r2SCAN, with independent particles predicts that trigonal Re3ON (P-3m1) has an extinction coefficient κ of the film at a wavelength of 365 nm of 2.39 and a thin-film refractive index (n) at λ = 365 nm of 3.88.

r2SCAN with the gap of HSE06, with independent particles gives rhombohedral RhSeBr (R3m) an extinction coefficient κ of the film at a wavelength of 365 nm of 2.03 and a thin-film refractive index (n) at λ = 365 nm of 3.42.

r2SCAN+rVV10 with the gap of HSE06, with independent particles gives trigonal AgScTe2 (P-3m1) an extinction coefficient κ of the film at a wavelength of 365 nm of 1.57 and a thin-film refractive index (n) at λ = 365 nm of 3.50.

r2SCAN, with independent particles gives Ba2Ir3O9 (I23) an extinction coefficient κ of the film at a wavelength of 365 nm of 0.78 and a thin-film refractive index (n) at λ = 365 nm of 2.19.